formula	case	method	remark	⁷¹Ga quadrupolar coupling constant C_Q [MHz]
amorphous InGaZnO4 of low density (4.75 g/cm³)	Ga atom (bonded to 4 O at 1.83 to 1.93 Å), defect-free, quenched sample 2	HSE06 on r2SCAN geometries	such values missed their lab check; a learned potential made the glass	24.5